Simulation summary

| Formula | Symmetry | Case | Method | Remark | D(E) averaged from about 0.2 eV below to about 0.2 eV above EF [states/eV per atom] |
|---|---|---|---|---|---|
| Hf5Ta | No. 189 | - | hybrid DFT (HSE06) | - | 0.840 |
| Ca3Y | No. 65 | at p = 8 GPa | DFT (r2SCAN) | doubtful | 1.271 |